DFT results

crystal  system  functional  remark  initial-state O 1s binding-energy shift (relative to its element's mean in the defect-free film) [eV]  initial-state O 1s binding-energy shift (relative to the same atom without the defect) [eV]
amorphous InGaZnO₄ (a-InGaZnO₄)  O atom (bonded to 2 In and 2 Zn; 1.81 Å from the defect) at interstitial H (charge +1; as a hydroxyl; nearest metals Zn at 2.3 Å, Zn at 2.5 Å, In at 2.5 Å, In at 2.6 Å and In at 2.8 Å)  r2SCAN meta-GGA  not checked against measurements; a learned potential made the glass; without the cell's charged background, about 0.2 eV higher per unit of positive charge; with the core hole its sign may differ  -0.33  0.13